Calculations on Au2Pd3Zn (Cmmm) with r2SCAN yield a states at Fermi level with spin-orbit coupling of 0.29 per eV per atom.

Calculations on Mn2Co2IrPtGa2 (P-4m2) with r2SCAN yield a colour CIELAB (L*) of 74, a colour CIELAB (a*) of -4, a colour CIELAB (b*) of -2 and a colour CIELAB (C*) of 4.